We ran PBEsol on rescaled r²SCAN geometries on (10-10) cleavage through a layer of substitutional Ru on Ta sites in tantalum nitride (P-6m2, no. 187) (WC-type structure, 2.95 Ru per nm² or 1 per 4 primitive surface cells, neutral cell, cleaved between planes 1.70 Å apart, N-terminated on one side and Ta-terminated on the other) (remark: not checked against measurements; may be of another magnetic state; the clean faces are a reconstruction, which may need heat to form) and found that its segregation energy per Ru atom from the bulk to the relaxed fracture surface (negative for an embrittler) is -0.65 eV, its relative shift of the relaxed separation work from the pure-crystal value is -7.4 % and its relaxed W_sep (total for the two surfaces) is 3.89 J/m².